Calculated properties

## YLuN2 in P-3m1
DFT-HSE06 results
theoretical band gap: 0.99 eV

## PtPd2Al in P4/mmm
PBEsol+DMFT results
theoretical band gap: 0.00 eV

## SrAu2Se2 in C2/c
DFT-HSE06 results
theoretical band gap: 1.01 eV

## MgSc2GeN4 in I-42m
DD-PBE0 results
theoretical band gap: 4.01 eV

## TaNbS4 in P2/m
rev-vdW-DF2 results
theoretical band gap: 0.00 eV

## Hf3Nb3Pt2 in Pmm2, -4.5% uniaxial strain along [010]
DFT-HSE06 results
theoretical band gap: 0.00 eV

## Sc3Ag2In in P4/mmm
BEEF-vdW results
theoretical band gap: 0.00 eV

## NaLiZnO2 in P3m1, -2.4% uniaxial strain along [0001]
HSEsol results
theoretical band gap: 3.31 eV

## HfZr2Co9 in R-3m, +2% biaxial (0001) strain at constant perpendicular cell length
DFT-PBEsol results
theoretical band gap: 0.00 eV

## CdH12TeO9 in R3
DD-RSH-CAM results
theoretical band gap: 7.58 eV

## C26H17F2NO4 in P-1, at 2 gigapascals
DFT (LDA) results
theoretical band gap: 2.60 eV

## CsHfSb in P4/nmm
DFT-HSE06 results
theoretical band gap: 0.00 eV